formula; system; functional; remark; infrared intensity (per cell, field normal to the surface) [km/mol]
OH-terminated α-cristobalite SiO2(101) with 4.9 single Si-OH groups per nm²; "band of the symmetric Ga-C stretch of CH3 bonded to Ga (mixed with the Ga-O stretch of O bonded to Ga and Si; motion of the slab's own bonds; 2 modes per cell) at the reacting site after the step O-H* + GaMe3 → O-GaMe2* + CH4, supercell cross-section 1.6 nm²"; r²SCAN+rVV10; "not checked against measurements; the product may have lower forms; less sure, as it couples to atoms that were held"; 8.5
amorphous InGaZnO4 with 6.9 OH per nm²; band of the bend of OH bonded to Ga (one mode per cell) at the reacting site after the step O-SnMe3* + H2O → O-SnMe2(OH)* + CH4 (earlier: SnMe4 binds at O-H and loses Me as CH4), 1.2 nm² cell; GGA-PBEsol; "not checked against measurements; one small patch, and a learned potential made the glass; another conformer than in r2SCAN+rVV10; the product may have lower forms"; 2.8
bare molybdenum (110) substrate; "band of the up-and-down vibration of H bonded to three Mo (mixed with the in-plane vibration of H bonded to three Mo; the higher in wavenumber of 2 such; one mode per cell) at the reacting site after the step SiH3* → SiH2* + H* (earlier: SiH4 dissociates at its bond to H), supercell cross-section 1.1 nm²"; rev-vdW-DF2; "not checked against measurements; the product may have lower forms"; 0.2
NH2/NH-terminated β-Si3N4(0001) (6.0 NH2 nm⁻², 6.0 NH nm⁻²); band of the symmetric N-H stretch of hydrogen-bonded NH2 bonded to Si (one mode per cell) at the reacting site after the step N-H* + Hf(MeCp)2Me(OMe) → N-Hf(MeCp)2(OMe)* + CH4, supercell cross-section 1.5 nm²; rev-vdW-DF2; "not checked against measurements; the product may have lower forms"; 0.2
otherwise hydrogen-terminated Si(110) surface; band of the Si-H stretch of SiH bonded to three Si (4 modes per cell) at the reacting site after the step SiCl4(g) → SiCl3* + Cl* (at two bonded surface atoms (bare Si and bare Si)), supercell cross-section 1.3 nm²; GGA-PBEsol; "not checked against measurements; the product may have lower forms"; 9.2
hydroxyl-terminated α-Al2O3(0001) (15.3 μ-OH/nm²); "band of the symmetric Ru-C stretch of C bonded to O and Ru (mixed with the symmetric Ru-C stretch of C bonded to three C and Ru; skeletal bend at C bonded to three C and Ru; one mode per cell) at the reacting site after the step Ru(dmbd)(CO)3 → Ru(dmbd)(CO)2* + CO (dmbd = 2,3-dimethylbutadiene), supercell cross-section 1.4 nm²"; GGA-PBEsol; "not checked against measurements; the product may have lower forms"; 0.8